Compound & Space group & Method & a-axis lattice constant [angstrom] & Lattice parameter c [angstrom] \\
\hline
Zn$_{6}$SSe$_{5}$ & P3m1 & PBEsol & 3.943 & 19.45 \\